Within DFT (r2SCAN), an O atom (bonded to 1 In and 3 Ga; 2.63 Å from the defect) (the higher in shift of 2 such) at interstitial H (charge +1; as a hydroxyl; nearest metals Ga at 2.3 Å, In at 2.6 Å, Ga at 2.6 Å, Zn at 2.7 Å and Ga at 2.9 Å) in non-crystalline InGaZnO$_4$ (remark: not checked against measurements; a learned potential made the glass; without the cell's charged background, about 0.2 eV higher per unit of positive charge; with the core hole its sign may differ) is found to have an initial-state O 1s core-level shift (CLS) from the mean O binding energy in the defect-free film of 0.35 eV and an O 1s binding energy shift in the initial-state approximation, relative to the same atom without the defect of 0.01 eV.